Calculated properties

Q: What does SevenNet-l3i5 (machine-learned potential) give for Ga3InO2Y8 in Pm?
A: The mixing enthalpy with respect to P21/m Y4In2O and P21/m Y4Ga2O is 14.82 meV per atom.